Crystal  Case  Functional  Remark  ¹⁷O quadrupole coupling constant (C_Q) [MHz]
a-InGaZnO₄ at a low density of 5.53 g/cm³  O atom (bonded to 2 Ga and 1 Zn at 1.79 to 2.07 Å), quenched sample no. 5, free of defects  r2SCAN with semicore states  such values missed their lab check; a learned potential made the glass  5.27